Relaxed structures from a DFT study of P on S's site at the perfect screw dislocation in ZnS (F-43m)

They can include metastable forms and reference structures, such as a clean host or a free molecule. Learned potentials proposed many of the starting structures, and made any amorphous part.

The defect in the dipole's cell (PS287Zn288, charge +1), relaxed in r2SCAN:
576
Lattice="20.1315 -18.6379 1.9058 19.5898 18.6379 -1.9058 0 0 15.2456" pbc="T T T"
Zn 13.944 9.667 -0.691
Zn 27.153 9.798 -0.691
S 13.945 11.999 -0.661
Zn 24.927 6.672 -0.56
S 24.963 8.993 -0.558
S 22.753 5.85 -0.487
Zn 18.354 6.568 -0.506
S 18.365 8.899 -0.528
Zn 20.554 9.701 -0.491
Zn 16.138 12.774 -0.456
Zn 29.023 3.767 -0.352
S 20.555 12.031 -0.395
Zn 22.743 12.836 -0.423
S 16.104 15.102 -0.236
S 22.706 15.163 -0.216
Zn 18.288 15.901 -0.165
S 1.893 -0.387 0.14
Zn 4.069 0.429 0.2
Zn 37.173 0.353 0.196
Zn 25.143 -2.677 0.278
S 34.971 -0.435 0.255
Zn 11.924 -2.74 0.397
S 8.476 -0.344 0.397
S 4.041 2.751 0.429
S 29.664 -3.413 0.528
Zn 32.729 3.461 0.544
Zn 30.47 0.329 0.641
Zn 6.228 3.542 0.611
S 6.226 5.869 0.662
Zn 29.653 -5.754 0.769
S 32.705 5.784 0.775
S 30.506 2.684 0.921
Zn 8.434 6.614 0.886
Zn 10.631 9.717 0.946
Zn 9.796 -5.75 1.13
S 10.657 2.682 1.064
S 12.849 5.783 1.123
Zn 28.249 6.692 1.143
Zn 10.64 0.357 1.155
S 15.055 8.883 1.225
S 28.279 8.996 1.178
S 7.583 -6.52 1.329
Zn 12.863 3.446 1.273
S 26.065 5.879 1.315
Zn 15.05 6.551 1.285
S 9.81 -3.423 1.36
Zn 25.986 3.554 1.444
S 19.463 5.808 1.413
Zn 21.648 6.615 1.424
S 21.662 8.944 1.415
Zn 17.248 9.669 1.367
Zn 23.85 9.752 1.366
S 17.249 12 1.445
Zn 31.776 -2.741 1.473
S 28.326 -0.338 1.524
S 17.274 2.674 1.464
S 23.835 2.741 1.534
Zn 19.457 3.477 1.533
S 23.857 12.079 1.469
Zn 19.438 12.8 1.515
Zn 5.298 -2.658 1.629
S 15.128 -0.464 1.575
Zn 17.311 0.344 1.671
Zn 23.902 0.411 1.728
S 19.403 15.127 1.718
Zn 21.586 15.938 1.713
S 21.728 -0.393 1.762
S 19.658 -3.517 2.065
Zn 15.256 -2.767 2.076
Zn 21.84 -2.714 2.089
S 5.179 -0.354 2.086
S 38.309 -0.416 2.064
Zn 0.775 0.391 2.058
S 26.278 -3.45 2.23
Zn 33.848 0.314 2.217
S 17.519 -15.954 2.301
Zn 19.728 -15.16 2.284
S 17.514 -6.643 2.343
Zn 19.704 -5.844 2.287
S 13.084 -3.561 2.309
Zn 28.447 -2.632 2.287
Zn 7.348 0.453 2.307
S 19.735 -12.83 2.41
Zn 21.934 -12.031 2.429
S 21.936 -9.698 2.418
Zn 17.524 -8.97 2.437
S 24.129 -6.571 2.361
S 31.658 -0.491 2.422
S 33.81 2.66 2.437
Zn 15.333 -12.083 2.513
Zn 24.134 -8.906 2.49
Zn 13.11 -5.873 2.548
Zn 26.329 -5.792 2.473
S 7.343 2.769 2.525
S 15.322 -9.757 2.567
S 28.56 -9.687 2.681
S 30.762 -6.583 2.719
Zn 31.613 6.588 2.724
S 9.54 5.817 2.821
Zn 10.911 -8.912 2.864
Zn 9.543 3.482 2.925
S 11.737 8.912 2.881
S 10.904 -6.583 2.985
Zn 29.403 3.482 2.968
S 29.403 5.817 2.963
Zn 11.744 6.577 3.002
Zn 32.967 -5.88 3.142
Zn 13.946 9.644 3.118
Zn 27.172 9.763 3.121
S 13.954 11.971 3.146
S 11.807 -0.524 3.215
S 13.962 2.648 3.213
S 16.155 5.777 3.211
Zn 24.96 6.65 3.242
Zn 6.464 -5.766 3.269
S 27.197 2.765 3.274
Zn 16.154 3.443 3.342
S 22.772 5.849 3.324
Zn 18.344 6.576 3.303
S 18.354 8.907 3.28
S 24.973 8.976 3.252
Zn 20.543 9.711 3.319
S 32.954 -3.558 3.354
Zn 8.594 -2.614 3.421
Zn 13.982 0.307 3.43
Zn 27.196 0.434 3.447
Zn 22.76 3.52 3.446
S 20.543 12.04 3.416
Zn 16.143 12.758 3.354
Zn 22.733 12.845 3.39
S 6.421 -3.436 3.494
S 20.581 2.713 3.45
Zn 35.133 -2.772 3.594
S 18.441 -0.423 3.608
S 25.029 -0.362 3.643
S 16.121 15.083 3.569
S 22.696 15.171 3.598
Zn 18.301 15.895 3.644
Zn 20.622 0.383 3.65
Zn 18.548 -2.741 3.95
S 1.895 -0.381 3.938
S 16.369 -3.548 4
S 22.965 -3.479 4.023
Zn 37.205 0.348 4
Zn 4.073 0.432 4.005
Zn 25.149 -2.677 4.093
S 35.014 -0.461 4.056
S 20.863 -15.92 4.168
Zn 16.434 -15.194 4.244
Zn 23.054 -15.118 4.235
S 20.817 -6.606 4.206
Zn 16.409 -5.87 4.246
Zn 23.01 -5.81 4.245
Zn 11.922 -2.744 4.208
S 8.473 -0.347 4.213
S 4.043 2.754 4.226
S 23.047 -12.789 4.337
Zn 18.632 -12.066 4.325
S 18.63 -9.735 4.341
Zn 20.827 -8.937 4.317
S 29.668 -3.441 4.342
S 16.43 -12.861 4.402
S 25.247 -9.669 4.412
S 14.217 -6.656 4.443
S 27.449 -6.562 4.41
Zn 6.231 3.541 4.416
Zn 32.751 3.452 4.406
Zn 25.245 -12.002 4.458
Zn 14.223 -8.979 4.491
Zn 30.501 0.335 4.513
S 6.225 5.868 4.471
Zn 27.453 -8.902 4.56
Zn 29.653 -5.78 4.582
S 32.716 5.78 4.596
S 12.009 -9.724 4.739
Zn 8.433 6.609 4.697
S 30.543 2.675 4.816
Zn 10.63 9.703 4.759
Zn 9.796 -5.76 4.942
S 10.654 2.68 4.877
S 12.846 5.78 4.937
Zn 28.301 6.604 4.917
Zn 10.638 0.354 4.968
S 15.052 8.877 5.043
S 28.293 8.937 4.982
S 7.588 -6.546 5.139
Zn 12.86 3.443 5.086
S 26.094 5.859 5.122
Zn 15.047 6.547 5.1
S 9.809 -3.431 5.171
Zn 26.107 3.532 5.21
S 19.459 5.813 5.216
Zn 21.644 6.62 5.218
S 21.658 8.949 5.219
Zn 17.244 9.668 5.183
Zn 23.847 9.752 5.162
Zn 31.799 -2.803 5.267
S 28.351 -0.35 5.347
S 17.271 2.677 5.269
S 23.916 2.748 5.336
Zn 19.454 3.482 5.33
S 17.244 11.998 5.265
S 23.854 12.08 5.273
Zn 19.431 12.802 5.333
Zn 5.289 -2.652 5.442
S 15.127 -0.463 5.386
Zn 17.31 0.347 5.48
Zn 23.931 0.418 5.542
S 19.395 15.129 5.542
Zn 21.578 15.941 5.532
S 21.752 -0.384 5.575
S 19.665 -3.512 5.876
Zn 15.255 -2.767 5.887
Zn 21.847 -2.707 5.901
S 38.339 -0.423 5.867
S 5.171 -0.348 5.9
Zn 0.798 0.393 5.866
S 26.286 -3.451 6.042
Zn 33.913 0.282 6.017
S 17.58 -15.96 6.108
Zn 19.773 -15.153 6.09
Zn 19.708 -5.839 6.099
S 13.083 -3.562 6.12
Zn 28.463 -2.65 6.107
Zn 7.342 0.454 6.119
S 19.746 -12.824 6.222
Zn 21.942 -12.025 6.241
S 21.939 -9.694 6.23
S 17.517 -6.639 6.155
S 24.13 -6.569 6.172
S 31.73 -0.564 6.209
S 33.912 2.626 6.223
Zn 15.34 -12.084 6.331
Zn 17.528 -8.967 6.25
Zn 24.137 -8.903 6.301
Zn 26.331 -5.793 6.284
S 7.337 2.771 6.337
S 15.327 -9.756 6.383
Zn 13.107 -5.874 6.361
S 28.557 -9.693 6.493
S 30.763 -6.599 6.533
Zn 31.639 6.576 6.549
S 9.538 5.816 6.633
Zn 10.906 -8.92 6.682
Zn 9.539 3.481 6.738
S 11.735 8.909 6.698
S 10.903 -6.59 6.8
Zn 29.408 3.491 6.785
S 29.423 5.806 6.817
Zn 11.742 6.574 6.816
Zn 13.946 9.636 6.94
Zn 27.167 9.769 6.89
Zn 32.978 -5.93 6.953
S 11.806 -0.523 7.026
S 13.962 2.648 7.024
S 16.155 5.775 7.023
Zn 24.946 6.654 7.011
S 24.969 8.98 7.046
S 13.95 11.961 6.978
Zn 6.461 -5.766 7.067
S 32.987 -3.616 7.147
S 27.239 2.754 7.128
S 22.763 5.85 7.117
Zn 18.346 6.574 7.112
S 18.355 8.905 7.093
Zn 20.544 9.709 7.129
Zn 8.591 -2.614 7.23
Zn 13.981 0.307 7.241
S 20.576 2.714 7.242
Zn 16.154 3.442 7.152
Zn 22.753 3.52 7.206
S 20.545 12.038 7.228
Zn 16.138 12.754 7.178
Zn 22.734 12.843 7.198
S 6.419 -3.435 7.3
Zn 27.24 0.415 7.284
Zn 35.157 -2.803 7.402
S 18.44 -0.422 7.415
S 16.108 15.079 7.408
S 22.696 15.17 7.409
S 25.058 -0.357 7.462
Zn 20.621 0.385 7.452
Zn 18.286 15.896 7.47
S 16.369 -3.548 7.811
S 22.973 -3.473 7.834
Zn 18.548 -2.74 7.759
S 35.075 -0.494 7.847
S 1.889 -0.378 7.763
Zn 37.25 0.344 7.806
Zn 4.067 0.435 7.823
Zn 25.159 -2.674 7.906
S 20.902 -15.918 7.971
Zn 16.515 -15.189 8.044
Zn 23.084 -15.111 8.043
S 20.821 -6.601 8.017
Zn 11.921 -2.742 8.019
S 8.471 -0.346 8.023
S 4.04 2.758 8.049
S 23.057 -12.783 8.147
Zn 18.646 -12.061 8.139
Zn 20.832 -8.932 8.13
Zn 16.409 -5.869 8.057
Zn 23.014 -5.805 8.057
S 16.446 -12.862 8.217
S 18.636 -9.73 8.153
S 25.25 -9.666 8.223
S 27.448 -6.562 8.221
S 29.678 -3.449 8.152
Zn 30.63 0.13 8.245
Zn 32.96 3.413 8.192
Zn 6.229 3.543 8.232
Zn 25.253 -11.997 8.269
Zn 14.224 -8.98 8.304
S 14.217 -6.657 8.255
S 6.226 5.871 8.284
Zn 27.455 -8.901 8.372
Zn 29.65 -5.785 8.391
S 32.727 5.739 8.419
Zn 8.434 6.612 8.51
S 12.013 -9.734 8.556
Zn 10.628 9.711 8.573
Zn 9.793 -5.756 8.748
S 30.81 2.471 8.678
S 10.653 2.68 8.689
Zn 28.232 6.678 8.681
Zn 10.636 0.355 8.779
S 12.847 5.78 8.751
S 28.274 8.992 8.773
S 7.586 -6.541 8.935
Zn 12.86 3.443 8.898
S 26.053 5.884 8.913
Zn 15.05 6.544 8.915
S 15.054 8.875 8.863
S 9.808 -3.428 8.98
Zn 26.01 3.567 8.967
S 19.461 5.81 9.024
Zn 21.646 6.615 9.022
S 21.662 8.945 9.027
Zn 17.248 9.664 8.998
Zn 23.852 9.75 8.965
Zn 31.865 -2.896 9.06
S 17.272 2.676 9.077
S 23.852 2.743 9.118
Zn 19.456 3.479 9.131
S 17.247 11.993 9.083
S 23.857 12.078 9.08
Zn 19.434 12.798 9.147
S 15.126 -0.463 9.195
S 28.412 -0.322 9.185
Zn 5.289 -2.652 9.252
Zn 17.309 0.346 9.288
Zn 23.916 0.414 9.339
Zn 21.579 15.938 9.344
S 21.739 -0.388 9.38
S 19.397 15.125 9.356
S 19.663 -3.513 9.687
Zn 15.255 -2.766 9.697
Zn 21.845 -2.709 9.71
S 38.323 -0.422 9.709
S 5.17 -0.349 9.713
Zn 0.784 0.394 9.693
Zn 33.974 0.24 9.796
S 17.66 -15.964 9.9
Zn 19.833 -15.144 9.895
Zn 19.707 -5.84 9.91
S 13.083 -3.559 9.931
S 26.298 -3.438 9.853
Zn 28.476 -2.622 9.91
Zn 7.341 0.456 9.931
S 19.765 -12.817 10.033
S 21.947 -9.686 10.042
S 17.517 -6.64 9.966
S 24.136 -6.562 9.983
S 31.842 -0.717 9.96
S 34.105 2.583 9.984
Zn 15.345 -12.091 10.148
Zn 21.958 -12.016 10.052
Zn 17.528 -8.968 10.062
Zn 24.144 -8.896 10.113
Zn 26.336 -5.781 10.095
S 15.328 -9.762 10.194
Zn 13.108 -5.87 10.171
S 7.337 2.773 10.151
S 28.557 -9.69 10.306
S 30.758 -6.591 10.35
S 9.54 5.818 10.446
Zn 31.617 6.585 10.351
Zn 10.903 -8.907 10.484
S 11.737 8.915 10.51
S 10.902 -6.579 10.608
Zn 9.54 3.484 10.55
S 29.32 6.008 10.627
Zn 11.744 6.579 10.628
Zn 27.162 9.782 10.707
Zn 32.976 -5.937 10.793
S 11.807 -0.521 10.837
S 13.964 2.648 10.835
S 16.16 5.773 10.837
Zn 24.931 6.664 10.828
Zn 13.949 9.638 10.761
S 13.955 11.962 10.809
Zn 6.464 -5.767 10.871
P 30.761 2.466 10.899
Zn 28.964 3.811 10.892
S 22.756 5.847 10.93
Zn 18.351 6.569 10.925
S 18.361 8.9 10.906
S 24.968 8.986 10.859
Zn 20.551 9.703 10.941
S 32.965 -3.634 11.026
Zn 8.593 -2.611 11.04
S 26.975 2.785 10.954
Zn 16.158 3.439 10.963
Zn 22.735 3.519 11.016
S 20.551 12.033 11.039
Zn 16.142 12.755 10.994
Zn 22.74 12.838 11.008
S 6.421 -3.436 11.108
Zn 13.982 0.308 11.052
Zn 27.208 0.44 11.091
S 20.561 2.709 11.052
Zn 35.123 -2.802 11.242
S 18.433 -0.426 11.225
S 16.109 15.08 11.227
S 22.702 15.165 11.219
S 25.03 -0.355 11.263
Zn 20.612 0.38 11.26
Zn 18.287 15.893 11.283
S 16.367 -3.55 11.622
S 22.97 -3.474 11.645
Zn 18.546 -2.743 11.57
S 1.889 -0.382 11.579
Zn 37.202 0.342 11.645
Zn 4.066 0.434 11.636
Zn 25.154 -2.67 11.71
S 35.022 -0.486 11.721
Zn 32.778 3.395 11.744
S 20.887 -15.916 11.815
Zn 16.642 -15.178 11.842
S 20.822 -6.599 11.829
Zn 11.923 -2.739 11.83
S 8.473 -0.344 11.833
Zn 30.567 0.308 11.825
Zn 23.073 -15.111 11.868
Zn 18.662 -12.05 11.949
Zn 20.837 -8.929 11.941
Zn 16.408 -5.871 11.868
Zn 23.016 -5.805 11.868
S 4.04 2.756 11.867
S 16.469 -12.857 12.026
S 23.058 -12.782 11.963
S 18.641 -9.724 11.964
S 25.254 -9.66 12.036
S 27.454 -6.547 12.033
S 29.662 -3.407 11.963
Zn 6.228 3.545 12.046
Zn 25.254 -11.993 12.083
Zn 14.22 -8.978 12.11
S 14.215 -6.656 12.065
S 6.228 5.873 12.097
Zn 27.458 -8.889 12.184
Zn 29.655 -5.752 12.204
S 32.707 5.733 12.189
Zn 8.435 6.619 12.321
S 12.004 -9.722 12.357
Zn 10.633 9.728 12.381
S 10.656 2.682 12.5
Zn 9.795 -5.75 12.56
Zn 10.638 0.357 12.59
S 12.85 5.781 12.561
Zn 28.18 6.746 12.559
S 28.262 9.04 12.617
S 7.585 -6.53 12.748
Zn 12.864 3.444 12.709
Zn 15.053 6.543 12.728
S 15.06 8.873 12.677
S 9.809 -3.423 12.792
S 19.464 5.806 12.84
S 26.023 5.91 12.752
Zn 21.649 6.612 12.843
S 21.666 8.941 12.842
Zn 17.254 9.662 12.809
Zn 23.854 9.749 12.785
Zn 31.78 -2.718 12.881
S 17.273 2.673 12.892
Zn 19.457 3.475 12.95
Zn 25.904 3.601 12.852
S 17.254 11.992 12.894
S 23.861 12.077 12.895
S 15.126 -0.463 13.007
S 28.375 -0.27 12.975
S 23.785 2.739 12.961
Zn 19.441 12.795 12.957
Zn 5.294 -2.655 13.061
Zn 17.31 0.344 13.101
Zn 23.895 0.408 13.147
S 21.722 -0.395 13.191
S 19.404 15.121 13.164
Zn 21.585 15.933 13.153
S 19.657 -3.519 13.498
Zn 15.256 -2.766 13.509
Zn 21.839 -2.715 13.52
S 5.175 -0.352 13.523
S 38.314 -0.426 13.525
Zn 0.776 0.387 13.506
Zn 33.836 0.323 13.632
Zn 19.789 -15.154 13.743
Zn 19.703 -5.845 13.722
S 13.084 -3.558 13.742
S 26.29 -3.431 13.664
Zn 28.447 -2.57 13.705
Zn 7.344 0.457 13.741
S 17.604 -15.965 13.785
S 17.513 -6.645 13.777
S 24.137 -6.562 13.795
S 31.622 -0.418 13.757
S 33.728 2.675 13.781
Zn 35.974 3.437 13.751
S 19.755 -12.824 13.85
Zn 15.326 -12.098 13.94
Zn 21.95 -12.022 13.867
S 21.945 -9.69 13.854
Zn 17.522 -8.974 13.872
Zn 24.142 -8.897 13.925
Zn 26.338 -5.776 13.907
S 15.321 -9.767 13.998
Zn 13.109 -5.869 13.982
S 7.34 2.773 13.961
S 28.563 -9.681 14.116
Zn 31.645 6.577 14.132
S 30.763 -6.569 14.155
Zn 10.905 -8.9 14.296
S 9.542 5.822 14.255
S 11.739 8.922 14.316
S 10.902 -6.574 14.42
Zn 9.542 3.486 14.36
S 29.366 5.922 14.399
Zn 11.745 6.585 14.436
Zn 32.961 -5.845 14.578
S 11.809 -0.521 14.649
S 13.967 2.648 14.647
S 16.163 5.771 14.649
Zn 6.467 -5.766 14.689
S 27.03 2.766 14.73
S 32.931 -3.513 14.793
Zn 16.161 3.438 14.778
S 6.424 -3.435 14.921
Zn 8.596 -2.611 14.852
Zn 13.984 0.308 14.865
Zn 27.173 0.413 14.876
S 20.551 2.707 14.881
Zn 22.717 3.523 14.872
Zn 35.116 -2.751 15.033
S 18.431 -0.428 15.04
S 25.003 -0.362 15.074
Zn 20.611 0.378 15.078
S 16.366 -3.551 15.434
Zn 18.544 -2.745 15.383
S 22.961 -3.481 15.456
S 20.879 -15.925 15.636
S 20.816 -6.608 15.64
Zn 23.065 -15.116 15.683
Zn 16.407 -5.873 15.679
Zn 23.009 -5.813 15.679
S 16.422 -12.867 15.832
S 23.053 -12.787 15.776
Zn 18.628 -12.072 15.756
S 18.627 -9.739 15.774
S 25.252 -9.664 15.847
Zn 20.825 -8.94 15.751
S 27.453 -6.551 15.844
Zn 25.25 -11.997 15.895
Zn 14.22 -8.982 15.918
S 14.214 -6.659 15.875
Zn 27.456 -8.892 15.994
S 12.005 -9.732 16.162
